DFT results

Formula  Symmetry  Case  Theory  Remark  Result
CdInPd3Si  R3m, No. 160  -  DFT-PBEsol  -  volume 16 Å³ per atom
YCuAl2  Cmcm, No. 63  -  DFT-PBEsol  -  volume 18 Å³ per atom
SnCdSe2  P63mc, No. 186  -  hybrid DFT (HSE06)  -  calculated band gap 0.7 eV
MnBeZn2O4  I-42m, No. 121  -  PBE0  -  bulk modulus 156 GPa
Mg2Zn3S2Se3  R3m, No. 160  -  hybrid DFT (HSE06)  -  calculated band gap 2.8 eV
HgCd3STe3  P3m1, No. 156  on the lattice of HgZn3STe3  DFT (r2SCAN)  without LO-TO splitting  highest zone-center phonon 316 cm⁻¹
TiNbGaAl  Pmmm  +1% biaxial strain in the (100) plane  PET-OMat-S (machine-learned potential)  without LO-TO splitting  highest zone-center phonon 312 cm⁻¹
WCo  P4/mmm, No. 123  -  PBEsol+DMFT  -  largest lasting moment of a d shell in the paramagnet 0.157 μB; largest instantaneous moment of a d shell 1.469 μB; mass enhancement of the quasiparticles 1.277
BaAs2  P21/m  -  AM05  -  density of states within about 0.2 eV of the Fermi level 0.174 states/eV per atom
1T-hafnium(IV) selenide  -  -  rev-vdW-DF2  -  volume 25 Å³ per atom
Al5N2As3  Imm2, No. 44  on the lattice of Ga5N2As3  DFT (r2SCAN)  -  density of states within about 0.2 eV of the Fermi level 0.035 states/eV per atom
K3Li2I5  Imm2  -  DFT-PBEsol  -  bulk modulus 13 GPa